Simulation summary

Formula & Symmetry & Theory & Result \\
\hline
Cr3K4O6Cl7 & C2/m & r²SCAN & max. atomic moment 2.35 Bohr magnetons; μ_0M_s 0.07 T; energy of the lowest non-ferromagnetic order relative to the ferromagnetic state 0.0 meV per magnetic atom \\
Ni3Bi & I4/mmm & r²SCAN & max. atomic moment 1.01 Bohr magnetons; μ_0M_s 0.00 T; spin polarization ratio at the Fermi energy (absolute value) 0.0 %; energy of the lowest non-ferromagnetic order relative to the ferromagnetic state -2 meV per magnetic atom \\